First-principles data

According to r2SCAN, orthorhombic CsRbAu2O4 in Amm2 (under 3 GPa pressure) (remark: without LO-TO splitting) has a top optical phonon of 624 cm-1.

At the r2SCAN level, monoclinic KMgCuSe2 in P2/c (remark: without LO-TO splitting) shows a top optical phonon of 329 cm-1.